First-principles data

* hydroxylated monoclinic HfO2(-111), with 2.3 terminal OH and 2.3 bridging OH per nm², surface O atom (bonded to 3 Hf, and to Ga of the adsorbate; 1.7 Å below the adsorbate-free surface's top heavy atom) beside the adsorbed product of the step O-H* + O-Ga(OH)2* → (O)2Ga(OH)* + H2O (earlier: GaMe3 binds at O-H and loses Me as CH4, then H2O replaces the grafted group's Me with OH, releasing CH4 (twice)), coverage 0.76 per nm²: HSE06 ΔSCF on r2SCAN+rVV10 geometries (remark: its lab check passed, but had no case like this; the product may have lower forms) O 1s core-level binding energy (CLBE, from the surface's pre-adsorption vacuum level, aligned to one measured peak) 535.19 eV, O 1s chemical shift referenced to the substrate's own O 1s line -0.01 eV
* silanol-terminated SiO₂ (α-cristobalite, (101) face) with 4.9 single ≡Si–OH sites per nm², O atom (in C10H10LaO3; bonded to O and C; one of 2 alike) of the adsorbed product of the step O-La(C5H5)2* + O3 → O-La(C5H5)(C5H5O3)* (earlier: LaCp3 binds at O-H and loses Cp as CpH), surface coverage 0.61 nm⁻²: PBEsol ΔSCF on r2SCAN+rVV10 geometries (remark: its lab check passed, but had no case like this; the product may have lower forms; less sure, as electrons probably drifted into a level that the hole pulls down) O 1s core-level binding energy (CLBE, from the surface's pre-adsorption vacuum level, aligned to one measured peak) 538.54 eV, O 1s chemical shift referenced to the substrate's own O 1s line 0.60 eV
* hydroxyl-terminated alpha-Al₂O₃(0001) with 5.1 terminal and 5.1 bridging OH groups per square nanometer, surface O atom (bonded to 2 H and Al; donating an H bond to O; 0.3 Å below the adsorbate-free surface's top heavy atom) beside intact adsorbed MeOH, surface coverage 0.73 nm⁻²: HSE06 ΔSCF on r2SCAN+rVV10 geometries (remark: a bond of the surface opens) O 1s core-level binding energy (CLBE, from the surface's pre-adsorption vacuum level, aligned to one measured peak) 539.79 eV, O 1s chemical shift referenced to the substrate's own O 1s line 3.30 eV
* hydroxylated monoclinic ZrO2(001), with 7.5 bridging OH per nm², O atom (in C5H7O2; bonded to C, and to Zr of the surface) of reacted acetylacetone (enol) (split into C5H7O2 (on Zr) and H (on O)), coverage 0.93 per nm²: PBEsol ΔSCF on r2SCAN+rVV10 geometries (remark: its lab check passed, but had no case like this; other products may be lower) O 1s core-level binding energy (CLBE, from the surface's pre-adsorption vacuum level, aligned to one measured peak) 536.32 eV, O 1s chemical shift referenced to the substrate's own O 1s line 1.19 eV